{"compound": "amorphous InGaZnO4 of low density (4.75 g/cm³)", "system": "O atom (bonded to 1 In and 2 Ga at 1.83 to 2.18 Å), defect-free, quenched sample 8", "method": "r2SCAN with semicore states", "remark": "such values missed their lab check; a learned potential made the glass", "¹⁷O C_Q [MHz]": 5.77}
{"compound": "non-crystalline In₂O₃", "system": "O atom (bonded to 4 In; 3.43 Å from the defect) at an O vacancy (charge +2; the missing O was bonded to 4 In; nearest metals In at 2.0 Å, In at 2.4 Å, In at 2.5 Å, In at 2.7 Å and In at 3.2 Å)", "method": "DFT-r2SCAN", "remark": "such values missed their lab check; a learned potential made the glass; includes a lasting rearrangement of the glass", "¹⁷O C_Q [MHz]": -2.32, "η (EFG)": 0.68}
{"compound": "non-crystalline Ga₂O₃", "system": "O atom (bonded to 3 Ga; 3.71 Å from the defect) at an O vacancy (charge +2; the missing O was bonded to 3 Ga; nearest metals Ga at 2.4 Å, Ga at 2.5 Å, Ga at 2.6 Å, Ga at 3.5 Å and Ga at 3.5 Å)", "method": "HSE06 on r2SCAN geometries", "remark": "such values missed their lab check; a learned potential made the glass; includes a lasting rearrangement of the glass", "¹⁷O C_Q [MHz]": 4.56}
{"compound": "amorphous In-Ga-Zn oxide (In:Ga:Zn = 2:1:2)", "system": "O atom (bonded to 3 In and 1 Zn; 3.12 Å from the defect) at interstitial H (charge -1; as a hydroxyl; nearest metals In at 2.6 Å, In at 2.6 Å, Zn at 2.7 Å, Zn at 2.8 Å and Zn at 3.0 Å)", "method": "DFT-r2SCAN", "remark": "such values missed their lab check; a learned potential made the glass; it may ionize in a larger cell; metals trap two of the electrons, and in HSE06 such forms are almost never as stable as charge +1; includes a lasting rearrangement of the glass", "¹⁷O C_Q [MHz]": 3.25, "η (EFG)": 0.31}
{"compound": "amorphous In-Zn oxide (In:Zn = 2:1)", "system": "O atom (bonded to 3 In and 1 Zn at 1.98 to 2.47 Å), defect-free, quenched sample 2", "method": "DFT-r2SCAN", "remark": "such values missed their lab check; a learned potential made the glass", "¹⁷O C_Q [MHz]": 1.09, "η (EFG)": 0.35}
{"compound": "amorphous In-Ga-Zn-O (In:Ga:Zn = 4:1:1)", "system": "O atom (neighbours Ga at 1.82 Å (which has 4 O), Ga at 1.87 Å (4 O), Zn at 2.05 Å (4 O); 3.23 Å from the defect) at an O vacancy holding one H (charge +1; as H on metal; the missing O was bonded to 1 In and 2 Ga; nearest metals Ga at 1.8 Å, In at 2.3 Å, Ga at 2.7 Å, In at 3.6 Å and In at 3.6 Å)", "method": "HSE06 on r2SCAN geometries", "remark": "such values missed their lab check; a learned potential made the glass", "¹⁷O C_Q [MHz]": 5.44, "η (EFG)": 0.46}
{"compound": "indium gallium oxide (amorphous, 1 In per 1 Ga)", "system": "O atom (bonded to 1 In and 2 Ga; 3.60 Å from the defect) at interstitial H (charge +1; as a hydroxyl; nearest metals Ga at 2.5 Å, Ga at 2.7 Å, In at 2.7 Å, In at 2.7 Å and Ga at 2.8 Å)", "method": "HSE06 on r2SCAN geometries", "remark": "such values missed their lab check; a learned potential made the glass", "¹⁷O C_Q [MHz]": 5.66}
{"compound": "amorphous In-Ga-Zn-O (In:Ga:Zn = 10:1:1)", "system": "O atom (bonded to 3 In; 3.54 Å from the defect) at an O vacancy (charge +2; the missing O was bonded to 4 In; nearest metals In at 2.3 Å, In at 2.4 Å, In at 2.4 Å, In at 2.8 Å and In at 3.4 Å)", "method": "LAK on r2SCAN geometries", "remark": "such values missed their lab check; a learned potential made the glass; the sign means little, as η is near 1", "¹⁷O C_Q [MHz]": 2.28}